Within r2SCAN, Cs9AuO in Cmmm (wavelength: 633, thickness: 10) is found to have a ΔR between polarizations at 633 nm of 13 points, a mean absorption cross section per unit volume of a small sphere in water at wavelengths from 400 to 700 nm of 12.9 μm² per μm³, a mean absorption cross section per unit volume of a small sphere in water at wavelengths from 700 to 1350 nm of 42.9 μm² per μm³ and an average interband ε2 from 800 to 2500 nm of 5.2.
The (10-14) surface of In3Te in R-3m was studied in r2SCAN+rVV10, where its workfunction equals 4.0 eV.
Within r2SCAN, B6TeO12 in R-3 is found to have a shear modulus μ of 28 GPa and an E-modulus of 72 GPa.
CdGeTe2 in P3m1 was studied in r2SCAN+rVV10, where its formation enthalpy equals -0.2 eV/atom.
Fe3GaAl in R-3m was studied in r2SCAN+DMFT at 600 K with a fixed double counting, paramagnetic, with an assumed rate for phonons, where its dc resistivity ρ at T = 600 K (DMFT) equals 140 micro-ohm cm.
ordered BaHf0.5Ti0.5O3 in Fm-3m was studied in r2SCAN, where its volume per atom equals 14 A^3/atom.
Within r2SCAN+rVV10, ordered Na0.125Li0.875Mg0.5Cd0.5Bi in I-4m2 (remark: without spin-orbit coupling) is found to have a calculated bandgap energy of 0.2 eV.
Within r2SCAN, LiTiRhSi in F-43m is found to have a shear modulus μ of 92 GPa and an E-modulus of 232 GPa.
Within r2SCAN+rVV10, Hf(CN2)2 in Pbcn is found to have a shear modulus μ of 19 GPa and an E-modulus of 51 GPa.
Ba3Ga2Ge4 in P31m was studied in r2SCAN, where its density equals 5.57 g/cm3, its decomposition energy ΔEd (compound minus competing phases) equals 21 meV per atom, its E_coh per atom equals 3.65 eV/atom and its total DOS at the Fermi energy equals 0.42 per eV per atom.
Within r2SCAN, the (101) face of CaSiN2 in I-42d is found to have a specific surface energy of 1.7 J m⁻².
CaZnBr4 in Pnma was studied in r2SCAN+rVV10, where its calculated bandgap energy equals 4.1 eV.